hybrid DFT (HSE06) predicts that antisite Si on the P sublattice (Si_P) in chalcopyrite cadmium silicon phosphide has a luminescence band width at 300 K for capture of an electron by the defect with charge 0 of 0.28 eV.